Li2PdH4 (I4/mmm), +3% biaxial strain in the (001) plane
functional: PBE
lowest q = 0 optical phonon frequency ν_opt (minus sign if imaginary): 132.8 cm^-1
orientationally averaged electronic relative permittivity εr,∞: 4.592

ordered Ge0.75Si0.25 (P6_3mc), shear strain of +4.5% between the [0001] and [1-100] directions
functional: Tersoff (force field)
lowest q = 0 optical phonon frequency ν_opt (minus sign if imaginary): 71.63 cm^-1

PNbSe4 (Cmmm)
functional: PET-MAD-S 1.6 (machine-learned potential)
lowest q = 0 optical phonon frequency ν_opt (minus sign if imaginary): -123.9 cm^-1

MoZrSe4 (P-6m2), +2% biaxial strain in the (0001) plane
functional: LDA
lowest q = 0 optical phonon frequency ν_opt (minus sign if imaginary): 18.59 cm^-1

hexagonal-diamond germanium
functional: PBE+D3(BJ)
lowest q = 0 optical phonon frequency ν_opt (minus sign if imaginary): 49.64 cm^-1

PbSiAs2 (R3m), -1.5% biaxial strain in the (0001) plane
functional: MACE-MPA-0+D3(BJ) (machine-learned potential)
lowest q = 0 optical phonon frequency ν_opt (minus sign if imaginary): -30.33 cm^-1

α-tin selenide, ε_biax = -2.4% in the (100) plane, all other strains zero
functional: LDA
lowest q = 0 optical phonon frequency ν_opt (minus sign if imaginary): 32.21 cm^-1

Ga2PN (P-4m2), P = 8 GPa
functional: PBE+D4
lowest q = 0 optical phonon frequency ν_opt (minus sign if imaginary): 140.9 cm^-1

Ti3Pt2Nb (Pmc2_1)
functional: PET-OMat-S (machine-learned potential)
lowest q = 0 optical phonon frequency ν_opt (minus sign if imaginary): 51.98 cm^-1

2H-CuInO2 (P63/mmc), -3.6% biaxial strain in the (0001) plane, other dimensions held
functional: MACE-MPA-0 (machine-learned potential)
lowest q = 0 optical phonon frequency ν_opt (minus sign if imaginary): 29.11 cm^-1

In2GaP3 (Imm2), -2.4% uniaxial strain along [001]
functional: r2SCAN
lowest q = 0 optical phonon frequency ν_opt (minus sign if imaginary): 71.87 cm^-1

WTi (Cmmm)
functional: PBE
lowest q = 0 optical phonon frequency ν_opt (minus sign if imaginary): 144.9 cm^-1

AlScAs2 (P3m1)
functional: PBE
lowest q = 0 optical phonon frequency ν_opt (minus sign if imaginary): 51.28 cm^-1
orientationally averaged electronic relative permittivity εr,∞: 9.733
direction-averaged n(0): 3.120

AlPO4 (I-4), -2.25% biaxial strain in the (001) plane, other dimensions held
functional: LDA
lowest q = 0 optical phonon frequency ν_opt (minus sign if imaginary): 151.4 cm^-1

TaWAl4 (Cmmm)
functional: PET-OMAD-S (machine-learned potential)
lowest q = 0 optical phonon frequency ν_opt (minus sign if imaginary): -123.8 cm^-1

In8NiAu (C222)
functional: PBEsol
lowest q = 0 optical phonon frequency ν_opt (minus sign if imaginary): 37.34 cm^-1